First-principles data

compound  symmetry  system  functional  remark  result
tetragonal tungsten zinc silicide (WZnSi$_{2}$)  #119  -  r²SCAN  doubtful: the cell is unstable against strain in DFT  elastic tensor component C$_{11}$ 148.8 GPa; elastic tensor component C$_{12}$ 293.4 GPa; elastic tensor component C$_{13}$ 98.69 GPa; elastic tensor component C$_{33}$ 265.1 GPa; elastic tensor component C$_{44}$ -0.67 GPa
trigonal Ga$_{3}$Cd$_{3}$Si$_{2}$SbO$_{14}$  #150  -  PBEsol  -  conduction-band effective mass 0.27 m_e
rhombohedral lead zirconium nitride (PbZrN$_{2}$)  #166  -  r²SCAN  -  V/N 15 Å3/atom
Rb2MoOCl5  I4mm  +2% biaxial strain in the (110) plane, other dimensions held  LDA  doubtful  hole conductivity effective mass (directional harmonic mean) 2.282 m_e
tetragonal molybdenum manganese arsenide (MoMnAs)  #129  uniaxial [100] strain of +3%  EV93  -  net magnetization 0.0 Bohr magnetons per atom
cubic intermetallic Li$_{2}$CdSn  #216  -  r²SCAN  -  ν$_{H}$ 0.246
monoclinic aluminum tantalum carbide (Al$_{2}$TaC$_{2}$)  #15  -  AM05  -  mean density of states in a window of roughly ±0.2 eV centred on E$_{F}$ 0.258 states/eV per atom
Sb2RuFeO6  Cm  -  r²SCAN  -  ⟨d⟩ from the Sb site to its 3 NNs 2.036 angstrom